V6C3O (R3)
functional: SCAN
remark: doubtful: it includes the strain energy of another functional's geometry
enthalpy of formation: -0.85 eV per atom